First-principles data

the first intermediate in the aqueous cleavage of the In-Sb bond of In(OH)2(H2O)-SbH2 (a cluster model of InSb) by HBr, 3 further explicit waters, etchant at 1 mol/L, its parts already together, a path on which the metal first binds the new group; at this point: with the bond whole and a new group other than water on the metal / B3LYP-D4/C-PCM / In-Sb bond distance (bond to the leaving group) 2.783 Å / In–Br bond distance (new bond) 2.618 Å / bond angle between the newly attached and departing groups 124 degrees